* PoF4 (I41/amd): DFT-r2SCAN band gap Eg neglecting spin-orbit coupling (r2SCAN) 4.77 eV
* alpha-BP₃N₆: DFT-r2SCAN band gap Eg neglecting spin-orbit coupling (r2SCAN) 5.06 eV
* intermetallic BaCaSn (P6₃mc): DFT-r2SCAN band gap Eg neglecting spin-orbit coupling (r2SCAN) 0.17 eV
* Ba2Hf3O8 (C2/m): DFT-r2SCAN band gap Eg neglecting spin-orbit coupling (r2SCAN) 4.68 eV
* BaSrMg₂F₈ (barium strontium magnesium fluoride) (I4̄): DFT-r2SCAN band gap Eg neglecting spin-orbit coupling (r2SCAN) 7.54 eV
* Ba₂SrS₃ (barium strontium sulfide) (P3̄m1): DFT-r2SCAN band gap Eg neglecting spin-orbit coupling (r2SCAN) 2.59 eV
* K₂BaCdAs₂ (potassium barium cadmium arsenide) (Pmc2₁): DFT-r2SCAN band gap Eg neglecting spin-orbit coupling (r2SCAN) 0.53 eV
* NaLi₃Nb₄O₁₂ (sodium lithium niobium oxide) (Im3̄): DFT-r2SCAN band gap Eg neglecting spin-orbit coupling (r2SCAN) 2.87 eV
* PbCeF₆ (lead cerium fluoride) (P2/c): DFT-r2SCAN band gap Eg neglecting spin-orbit coupling (r2SCAN) 1.88 eV
* C14H18ClN3O4 (P-1): DFT-r2SCAN band gap Eg neglecting spin-orbit coupling (r2SCAN) 2.39 eV
* Ba₂SrThSe₇ (barium strontium thorium selenide) (Imm2): DFT-r2SCAN band gap Eg neglecting spin-orbit coupling (r2SCAN) 0.98 eV
* C₁₄H₁₈Br₂HgN₂ (P1̄): DFT-r2SCAN band gap Eg neglecting spin-orbit coupling (r2SCAN) 3.70 eV
* Bi₃TiNbO₉ (bismuth titanium niobium oxide) (P2₁): DFT-r2SCAN band gap Eg neglecting spin-orbit coupling (r2SCAN) 2.94 eV; vs lab value: Bi3TiNbO9 (Cmc21): band gap 3.1 eV
* PaCs₂OI₅ (I4mm): DFT-r2SCAN band gap Eg neglecting spin-orbit coupling (r2SCAN) 2.25 eV
* AuIrS₂ (gold iridium sulfide) (C2/c): DFT-r2SCAN band gap Eg neglecting spin-orbit coupling (r2SCAN) 0.76 eV
* C₂H₃AgN₃O₄Re (P1̄): DFT-r2SCAN band gap Eg neglecting spin-orbit coupling (r2SCAN) 2.93 eV